DFT results

Task: estimate the LAK on r2SCAN geometries result for an H on metal at an O vacancy holding two H (charge +2) in a-InGaZnO4 obtained at a quenching rate of 3 K ps⁻¹ (remark: such values missed their lab check, which had only other elements; a learned potential made the glass; some sites include a lasting rearrangement of the glass).
Answer: size of the quadrupole coupling C_Q of ²H (mean over 7 sites) 0.065 MHz, size of the quadrupole coupling C_Q of ²H (lowest of 7 sites) 0.052 MHz, size of the quadrupole coupling C_Q of ²H (highest of 7 sites) 0.081 MHz and scatter (1σ) of the size of the quadrupole coupling C_Q of ²H (over 7 sites) 0.012 MHz

Task: estimate the hybrid DFT (HSE06) result for N_i in baddeleyite-type hafnium oxide (lowest-energy configuration for each charge state) (remark: not checked against measurements).
Answer: relaxation volume (charge +3, Fermi level at the valence band top) 8.3 Å³, relaxation volume (charge +3, Fermi level at the conduction band bottom) 8.5 Å³, slope of the formation energy with tensile biaxial strain in the (001) plane (charge +3, Fermi level at the valence band top) -111 meV/% and slope of the formation energy with tensile strain under uniaxial stress along [100] (charge +3, Fermi level at the valence band top) 29 meV/%

Task: estimate the r2SCAN+rVV10 result for tetrakis(dimethylamido)hafnium adsorbed on a full inhibitor layer of acetylacetone (enol) (bound by Hacac + NH2* → C5H7O2* + NH3; 3.4 per nm²), less one molecule per cell, on a-Si3N4 slab terminated by NH2 (4.3 nm⁻²) and NH (4.3 nm⁻²) (cell footprint 1.16 nm²) (remark: one patch of a glass that a learned potential made; the slab has a lower form).
Answer: shortest distance from the molecule's Hf to an inhibitor's O 2.34 Å, height of the precursor's Hf above the undisturbed layer's top heavy atom 2.4 Å and net Bader charge of the adsorbed molecule 0.01 e

Q: What does rev-vdW-DF2//r2SCAN+rVV10 give for the reaction O-H* + Ru(EtCp)2 → O-Ru(EtCp)* + EtCpH (Ru(EtCp)2 = bis(ethylcyclopentadienyl)ruthenium) at a full inhibitor layer of butyl(dimethylamino)dimethylsilane (bound by SiMe2(nBu)(NMe2) + H* → SiC6H15* + C2H7N; 2.1 per nm²), less one molecule per cell, on a-SiO2 with a surface OH coverage of 4.1 per nm² (cell footprint 1.45 nm²) (remark: not checked against measurements; one patch of a glass that a learned potential made; the slab has a lower form)?
A: The reaction energy (from the separated reactants to the adsorbed products) is 0.55 eV.